Simulation summary

| compound | space group | case | method | remark | result |
|---|---|---|---|---|---|
| V3Mn2Co | P4/mmm | neutral Mn vacancy, 24-atom cell | r2SCAN | doubtful | density of states within about 0.4 eV of the Fermi level 0.945 states/eV per atom; spin polarisation near the Fermi level -7.19 %; net spin moment of the cell 1.892 μB; largest spin moment on one atom 2.524 μB |
| Zr2VTe4 | C2/m, No. 12 | (110)-oriented surface, 11.2 Å film | r2SCAN | - | theoretical band gap 0.00 eV |
| Cr2MnPd9 | P4/mmm, No. 123 | - | r2SCAN | - | lattice constant a 3.896 Å; lattice constant c 11.69 Å |
| CdCN2 | R-3m | (11-20) surface, 12.3 Å film | LDA | - | electron affinity 3.19 eV |
| BaSrZnAl | R3m | K substituting for Sr, 1 in 7 | r2SCAN | - | density of states within about 0.4 eV of the Fermi level 0.890 states/eV per atom |
| La3Ag2Zn | - | (110) thin film, about 11 Å thick ({110} on the underlying cubic axes) | vdW-DF2 | - | work function 3.25 eV |
| Cs6Na3Ir3OCl17 | P1, No. 1 | - | PBEsol | - | largest spin moment on one atom 0.428 μB |
| Mg14NiSn | P-6m2 | - | r2SCAN | - | density of states within about 0.4 eV of the Fermi level 0.351 states/eV per atom |
| FeCoSb4 | P2/m, No. 10 | neutral Fe on the Sb site (Fe_Sb) (next to 2 Co and 1 Fe), 24-atom cell, from the pure elements | MACE-MPA-0 (machine-learned potential) | - | formation energy 2.46 eV |
| ZrTa2C | Cmmm, No. 65 | (100)-oriented surface, 4.8 Å film | r²SCAN+rVV10 | doubtful: it includes the strain energy of another functional's geometry | surface energy 2.52 J/m² |
| LiNbCoAl | F-43m, No. 216 | - | r2SCAN | - | volume 13.0 Å³ per atom |
| BaMg2Ti2O7 | Cmm2, No. 35 | - | mBJ | - | theoretical band gap 1.88 eV |
| WNbS4 | P-6m2, No. 187 | substitutional Fe impurity at the Nb site (Fe_Nb), 1 in 4 | SevenNet-l3i5 (machine-learned potential) | doubtful: it includes the strain energy of another functional's geometry | substitution energy 1.73 eV |
| ThIrBi | F-43m, No. 216 | (110)-oriented surface, 9.6 Å film | PBEsol | - | ionization energy 3.54 eV |
| Ba3Ag2 | R-3 | Li substituting for Ag, 1 in 12 | PBEsol | - | substitution energy 0.62 eV |
| CoPd5 | Cmmm, No. 65 | (100)-oriented surface, 5.7 Å film | r2SCAN | - | theoretical band gap 0.00 eV |
| Hf3ZrC2N2 | R3m | - | BLYP | - | density of states within about 0.4 eV of the Fermi level 0.235 states/eV per atom |
| LaTiO3 | C2/m | (001) surface, 11.7 Å film | r2SCAN | - | ionization energy 2.68 eV |
| A15 Nb3Pt | - | substitutional Mg impurity at the Pt site (Mg_Pt), 1 in 8 | PBEsol | - | substitution energy 2.41 eV |
| LaRh2Si2N | I4/mmm | P substituting for N, 1 in 5 | r²SCAN+rVV10 | doubtful: it includes the strain energy of another functional's geometry | substitution energy 2.25 eV |
| Au2Cu8Ge | C2/m, No. 12 | (100)-oriented surface, 12.6 Å film | r2SCAN | - | surface energy 1.22 J/m² |
| In2AlN3 | I-4m2 | (100) surface, 5.1 Å film | HSE12 | - | theoretical smallest direct gap 1.752 eV |
| CsCl-type YIn | - | neutral C at an interstitial site (C_i), 32-atom cell, Y-rich | PBEsol | - | formation energy 0.57 eV |
| Ta2NbWCo8 | P3m1, No. 156 | neutral Ta vacancy (V_Ta) (next to 12 Co, 3 Ta and 1 W), 36-atom cell | HSE06 | - | density of states within about 0.4 eV of the Fermi level 0.519 states/eV per atom; spin polarisation near the Fermi level -7.51 %; net spin moment of the cell 50.91 μB; largest spin moment on one atom 2.182 μB |